γ-CuMoO4 [P-1], N substituting for O (site 6 of 12), 1 in 24
functional: r2SCAN0
computed gap between filled and empty levels: 1.828 eV
net spin moment of the cell: 5 μB
largest spin moment on one atom: 0.816 μB

(10-10)-oriented CoNi3 surface [R-3m, No. 166], thickness t = 4.2 Å
functional: r2SCAN meta-GGA
net moment: 1.07 μB per atom